Computed values

Within r2SCAN+rVV10, the reaction SiH2Cl* → SiH2* + Cl* (decomposition of an adsorbed fragment; the group's Cl moves to a surface Ge atom that is three or more bonds from its site, and its Si atom bonds to a surface Ge atom that is two bonds from its site) at the two atoms of one dimer (Ge-SiH2Cl and Sn-Cl) on otherwise uncovered germanium (001) surface with 2×1 periodicity (lateral cell area of 2.56 nm²) (remark: other bonds change too) is found to have a Cl-Ge distance at the transition state (a bond that the reaction forms) of 2.41 Å, a Si-Ge distance at the transition state (a bond that the reaction forms) of 2.91 Å, a Si-Cl distance at the transition state (a bond that the reaction breaks) of 2.57 Å and a lower bound on the transition state's imaginary frequency of 192 cm-1.

Within r2SCAN+rVV10, the reaction SiCl3* → SiCl2* + Cl* (decomposition of an adsorbed fragment; the group's Cl moves to a surface Ge atom that is two bonds from its site, and its Si atom bonds to a surface Ge atom that is two bonds from its site) at the two atoms of one dimer (Ge-SiCl3 and Ge-Cl) on Ge-terminated Si(001)-(2×1), clean apart from the reaction site, with Ge as the top atomic layer (lateral cell area of 2.36 nm²) is found to have a Cl-Ge distance at the transition state (a bond that the reaction forms) of 2.24 Å, a Si-Ge distance at the transition state (a bond that the reaction forms) of 3.79 Å, a Si-Cl distance at the transition state (a bond that the reaction breaks) of 3.72 Å and a lower bound on the transition state's imaginary frequency of 110 cm-1.